r2SCAN+rVV10 predicts that a shorted metal-ferroelectric-metal structure of Pca2_1 Hf0.5Zr0.5O2(001) with W(110) as top and bottom electrodes (8 cation planes thick, ordered alloy, at -1% biaxial strain, bcc W strained to fit the film, abrupt single-domain model, polarization counted from cubic fluorite, at the interface that the polarization points away from) (remark: not checked against measurements) has an interlayer spacing between the last cation layer of the film and the first electrode layer of 2.82 Å, a first-layer buckling of the electrode of 0.23 Å, a QTAIM charge per unit area on the closer half of the electrode of 3.28 e/nm², an average atoms-in-molecules (AIM) charge q(O) of the film's outermost oxygen of -1.26 e and a maximum protrusion of film oxygen beyond the film's outermost cations of 1.49 Å.